Computed values

ZnIn2SnN4 (I-4) was studied in PBEsol, where its shear modulus (VRH average) equals 58.72 GPa, its E_VRH equals 154.9 GPa, its single-crystal elastic constant C11 equals 186.2 GPa, its single-crystal elastic constant C12 equals 123.7 GPa, its single-crystal elastic constant C13 equals 120.8 GPa and its single-crystal elastic constant C33 equals 181.9 GPa.

NiPt5Rh2 (I4/mmm) was studied in MACE-MPA-0 (machine-learned potential), where its shear modulus (VRH average) equals 87.30 GPa, its E_VRH equals 234.4 GPa, its maximum phonon frequency at Γ (simulation cell) equals 219.2 cm^-1, its mixing energy relative to Ni3Rh and Pt3Rh in the Pm-3m structure equals -24.31 meV/atom, its Poisson's ratio (Hill) equals 0.342 and its isotropic aggregate VP equals 4.577 km/s.

Within MACE-MPA-0+D3(BJ) (machine-learned potential), Zn2CdHg3O6 (P1) is found to have a shear modulus (VRH average) of 14.81 GPa, an E_VRH of 42.34 GPa, a maximum phonon frequency at Γ (simulation cell) of 490.9 cm^-1, a mixing energy relative to ZnCd2O3 and ZnHg2O3 in the Cc structure of 2.131 meV/atom, a Poisson's ratio (Hill) of 0.430 and an isotropic aggregate VP of 3.802 km/s.

Within MACE-MPA-0 (machine-learned potential), MnReIr10 (C2/m) is found to have a shear modulus (VRH average) of 214.5 GPa, an E_VRH of 537.5 GPa, a maximum phonon frequency at Γ (simulation cell) of 190.8 cm^-1, a mixing energy relative to MnIr5 and ReIr5 in the Cmmm structure of -7.815 meV/atom, a Poisson's ratio (Hill) of 0.253 and an isotropic aggregate VP of 5.576 km/s.

Within PET-OMAD-S (machine-learned potential), HfRu2Ge (P4/mmm) is found to have a shear modulus (VRH average) of 110.2 GPa, an E_VRH of 283.0 GPa, a single-crystal elastic constant C11 of 347.8 GPa, a single-crystal elastic constant C12 of 158.0 GPa, a single-crystal elastic constant C13 of 144.7 GPa and a single-crystal elastic constant C33 of 370.6 GPa.

MgCaTe2 (P4/mmm) was studied in LDA, where its shear modulus (VRH average) equals 29.23 GPa, its E_VRH equals 72.78 GPa, its single-crystal elastic constant C11 equals 85.95 GPa, its single-crystal elastic constant C12 equals 38.37 GPa, its single-crystal elastic constant C13 equals 18.64 GPa and its single-crystal elastic constant C33 equals 104.8 GPa.

CsZn2BO3Cl2 (R32) was studied in SevenNet-0 (machine-learned potential), where its shear modulus (VRH average) equals 11.12 GPa, its E_VRH equals 29.60 GPa, its single-crystal elastic constant C11 equals 73.95 GPa, its single-crystal elastic constant C12 equals 32.59 GPa, its single-crystal elastic constant C13 equals 17.50 GPa and its single-crystal elastic constant C33 equals 25.74 GPa.

Within PET-OMAD-S (machine-learned potential), BaSr2Cu (P4mm) is found to have a shear modulus (VRH average) of 8.81 GPa, an E_VRH of 22.39 GPa, a single-crystal elastic constant C11 of 40.12 GPa, a single-crystal elastic constant C12 of 3.78 GPa, a single-crystal elastic constant C13 of 7.57 GPa and a single-crystal elastic constant C33 of 29.23 GPa.

TlSbBr6 (C2/m) was studied in PBEsol, where its shear modulus (VRH average) equals 3.28 GPa, its E_VRH equals 8.43 GPa, its Poisson's ratio (Hill) equals 0.284, its isotropic aggregate VP equals 1.546 km/s and its transverse wave speed cT in a polycrystalline solid equals 0.850 km/s.

La2AuCuGe2 (P3m1) was studied in PET-OMAD-S (machine-learned potential), where its shear modulus (VRH average) equals 36.56 GPa, its E_VRH equals 95.44 GPa, its single-crystal elastic constant C11 equals 154.9 GPa, its single-crystal elastic constant C12 equals 67.38 GPa, its single-crystal elastic constant C13 equals 60.99 GPa and its single-crystal elastic constant C33 equals 85.26 GPa.

Within PBEsol, SrN3I (P21/m) is found to have a shear modulus (VRH average) of 18.20 GPa, an E_VRH of 46.56 GPa, a Poisson's ratio (Hill) of 0.279, an isotropic aggregate VP of 3.712 km/s and a transverse wave speed cT in a polycrystalline solid of 2.055 km/s.

Within PBEsol, FrCsAt2 (P4/mmm) is found to have a shear modulus (VRH average) of 7.20 GPa, an E_VRH of 17.98 GPa, a single-crystal elastic constant C11 of 21.35 GPa, a single-crystal elastic constant C12 of 7.52 GPa and a single-crystal elastic constant C13 of 6.77 GPa.